{"formula": "SnLa2O5", "sg": "Pnma, #62", "xc": "r²SCAN", "density [g/cm3]": 6.39, "energy above the convex hull of competing phases [meV/atom]": 54, "E_coh [eV per atom]": 6.20}
{"formula": "Bf-titanium monoboride", "xc": "r²SCAN", "density [g/cm3]": 4.60, "energy above the convex hull of competing phases [meV/atom]": -14, "E_coh [eV per atom]": 6.31, "density of states at the Fermi level [per eV per atom]": 0.46, "observed": "TiB (Pnma): density 4.5 g/cm³, cohesive energy 279 kcal/mol (298 K)"}
{"formula": "TaMnSr2O6", "sg": "C2/m, #12", "xc": "r2SCAN+U", "density [g/cm3]": 6.73, "energy above the convex hull of competing phases [meV/atom]": -23}
{"formula": "Nb2ZrH6", "sg": "Immm, #71", "xc": "r²SCAN", "density [g/cm3]": 6.32, "energy above the convex hull of competing phases [meV/atom]": 9, "E_coh [eV per atom]": 4.00, "density of states at the Fermi level [per eV per atom]": 0.26}
{"formula": "CdZn2O3", "sg": "Cmc21", "xc": "r²SCAN", "density [g/cm3]": 6.15, "energy above the convex hull of competing phases [meV/atom]": 25, "E_coh [eV per atom]": 3.57}
{"formula": "Mn2YSi2", "sg": "I4/mmm, #139", "xc": "r²SCAN", "density [g/cm3]": 5.36, "energy above the convex hull of competing phases [meV/atom]": -49, "E_coh [eV per atom]": 4.61, "density of states at the Fermi level [per eV per atom]": 0.38, "observed": "density 5.18 g/cm³ (ThCr2Si2 type, powder, 293 K, from lattice constants, neutron diffraction)"}
{"formula": "Sn3SrS4", "sg": "Pm, #6", "xc": "r2SCAN+rVV10", "density [g/cm3]": 4.77, "energy above the convex hull of competing phases [meV/atom]": 32, "E_coh [eV per atom]": 4.07}
{"formula": "zirconium pentatelluride", "sg": "Cmcm, #63", "xc": "optB86b-vdW", "density [g/cm3]": 6.03, "energy above the convex hull of competing phases [meV/atom]": -6, "density of states at the Fermi level [per eV per atom]": 0.06, "observed": "density 6.079 g/cm³ (298 K, pycnometry)"}
{"formula": "double perovskite ErBa2SbO6", "xc": "r2SCAN0", "density [g/cm3]": 7.55, "energy above the convex hull of competing phases [meV/atom]": -123}
{"formula": "rhombohedral antimony telluride", "sg": "R-3m, #166", "xc": "rev-vdW-DF2", "density [g/cm3]": 6.35, "energy above the convex hull of competing phases [meV/atom]": -31, "density of states at the Fermi level [per eV per atom]": 0.00, "observed": "density 6.5 g/cm³ (300 K)"}
{"formula": "MoTi2", "sg": "I4/mmm, #139", "xc": "r²SCAN", "density [g/cm3]": 6.42, "energy above the convex hull of competing phases [meV/atom]": 47, "E_coh [eV per atom]": 5.04, "density of states at the Fermi level [per eV per atom]": 1.22}
{"formula": "Li4Sr2MgGe2N6", "sg": "C2/m", "xc": "r²SCAN", "density [g/cm3]": 4.11, "energy above the convex hull of competing phases [meV/atom]": 42, "E_coh [eV per atom]": 3.90}
{"formula": "Hf4GaN2", "sg": "P63/mmc", "xc": "r²SCAN", "density [g/cm3]": 12.46, "energy above the convex hull of competing phases [meV/atom]": 70, "E_coh [eV per atom]": 6.69, "density of states at the Fermi level [per eV per atom]": 0.47}
{"formula": "Ti6Sr2O13", "sg": "C2/m, #12", "xc": "r2SCAN+U", "density [g/cm3]": 4.28, "energy above the convex hull of competing phases [meV/atom]": 16}
{"formula": "Hf4LuN5", "sg": "R-3m, #166", "xc": "r²SCAN", "density [g/cm3]": 13.43, "energy above the convex hull of competing phases [meV/atom]": 26, "E_coh [eV per atom]": 7.31, "density of states at the Fermi level [per eV per atom]": 0.26}
{"formula": "MgAg5Zn4", "sg": "P4/mmm", "xc": "r²SCAN", "density [g/cm3]": 8.57, "energy above the convex hull of competing phases [meV/atom]": 16, "E_coh [eV per atom]": 2.26, "density of states at the Fermi level [per eV per atom]": 0.23}